Bi₆AuRh (space group R3̄) was studied in r2SCAN+rVV10, where its ΔHf equals -0.01 eV atom⁻¹. Within DFT (r2SCAN), Rh₄ZrMg₂Ge (space group P4/mmm) is found to have a ΔHf of -0.76 eV atom⁻¹.